[PBEsol] sinoite (Si2N2O), Ga_Si, 25% Ga doping: unit cell dimension a = 9.147 angstrom, b-axis length = 5.591 angstrom, lattice parameter c = 5.002 angstrom, mean dopant-site bond length (CN = 4) = 1.879 angstrom, per-atom volume change ΔV/V0 = 6.576 %